Q: What does r²SCAN give for the Ge-vacancy pair (Ge_Al–Vac_O) in sapphire (aluminium oxide) (M_tot = 1 μ_B at q = -2, M_tot = 0 μ_B at q = -3) (remark: the same atoms are lower as another defect; a lower electronic state was found; such values missed their lab check)?
A: The Franck–Condon shift dFC in charge state -2, from the geometry of charge state -3 is 1.26 eV, the S (q = -2, from the q = -3 geometry) is 26, the energy of the effective phonon mode at charge -2, 1D configuration coordinate for the -2/-3 transition is 39 meV, the Franck–Condon shift dFC in charge state -3, from the geometry of charge state -2 is 1.31 eV, the S (q = -3, from the q = -2 geometry) is 27 and the energy of the effective phonon mode at charge -3, 1D configuration coordinate for the -2/-3 transition is 39 meV.